Computed values

Task: estimate the r2SCAN on r2SCAN+rVV10 geometries result for an F atom (bonded to Hf; one of 4 alike) of intact adsorbed HfF4 on amorphous SiO₂ surface with OH at an areal density of 4.1 nm⁻² (0.69 nm⁻² coverage) (remark: one small patch, and a learned potential made the glass; the surface is metastable, as it has a lower form).
Answer: Bader charge of F (ground state) -0.68 e, Bader charge of F (with the core hole, counting its charge) 0.07 e, adsorbate's gain of Bader electrons with the core hole (which overstates the charge transfer) 0.11 and range of the initial-state F 1s shifts over the like atoms (highest less lowest) 0.51 eV

Q: What does r2SCAN on r2SCAN+rVV10 geometries give for an F atom (bonded to Xe, and to Al of the surface) of intact adsorbed XeF2 on F-terminated amorphous Al₂O₃ (7.2 F nm⁻²) (0.90 nm⁻² coverage) (remark: one small patch, and a learned potential made the glass; the surface is metastable, as it has a lower form; at best metastable, as a reacted form is lower; less sure, as electrons probably drifted into a level that the hole pulls down)?
A: The Bader charge of F (with the core hole, counting its charge) is -0.03 e and the adsorbate's gain of Bader electrons with the core hole (which overstates the charge transfer) is 0.18.

Q: What does r2SCAN on r2SCAN+rVV10 geometries give for an F atom (bonded to C, and to Hf of the surface) of intact adsorbed hexafluorobutadiene on hydroxylated m-HfO₂(1̄11) slab with 2.3 singly coordinated and 2.3 bridge-bonded OH groups per nm² of surface (0.76 nm⁻² coverage) (remark: a bond of the surface opens)?
A: The Bader charge of F (ground state) is -0.69 e, the Bader charge of F (with the core hole, counting its charge) is 0.03 e and the adsorbate's gain of Bader electrons with the core hole (which overstates the charge transfer) is 0.13.